Simulation summary

Cmcm LaRh(010) on top of Pm-3m LaAlO3(110) was studied in r²SCAN+rVV10, where its d_min (film–substrate) equals 2.38 Å and its interfacial dipole equals -0.56 eV.
C2/m TaAs2(20-1) on top of I-42d AgAlSe2(110) was studied in r²SCAN+rVV10, where its d_min (film–substrate) equals 2.45 Å and its interfacial dipole equals 0.30 eV.
Within r²SCAN+rVV10, P63/mmc Ti(10-11) on P-4m2 AlInP2(100) [zincblende (110)] is found to have a d_min (film–substrate) of 2.41 Å and an interfacial dipole of -0.92 eV.
Within r²SCAN+rVV10, Pm-3m PrMg(110) on top of P6_3mc GaN(11-20) is found to have a d_min (film–substrate) of 2.23 Å and an interfacial dipole of -1.06 eV.
Within r²SCAN+rVV10, Cmcm HfSi2(010) on top of I-42d MgGeAs2(001) is found to have a d_min (film–substrate) of 2.34 Å.
Fm-3m HfN(100) on top of P6_3/mmc WSe2(0001) was studied in r²SCAN+rVV10, where its d_min (film–substrate) equals 2.95 Å and its interfacial dipole equals -1.85 eV.
Within r²SCAN+rVV10, P6_222 NbSi2(10-11) on top of Fm-3m LaN(100) is found to have a d_min (film–substrate) of 1.71 Å and an interfacial dipole of 2.38 eV.
I4/mcm CuAl2(101) on top of Pnma CuSbS2(001) was studied in r²SCAN+rVV10, where its d_min (film–substrate) equals 2.28 Å and its interfacial dipole equals 0.10 eV.
Within r²SCAN+rVV10, Pm-3m ThTe(110) on top of F-43m GaSb(110) is found to have a d_min (film–substrate) of 2.90 Å and an interfacial dipole of -2.15 eV.
P42/mnm RuO2(110) on Pnnm RuAs2(101) was studied in r²SCAN+rVV10, where its d_min (film–substrate) equals 1.85 Å and its interfacial dipole equals 0.49 eV.
Pnma NiSi(001) on top of R-3c RhF3(01-12) was studied in r²SCAN+rVV10, where its d_min (film–substrate) equals 1.80 Å and its interfacial dipole equals -3.17 eV.
Within r²SCAN+rVV10, P4_2/mnm GeO2(110) on top of Ima2 Ba2In2O5(100) is found to have a d_min (film–substrate) of 1.79 Å.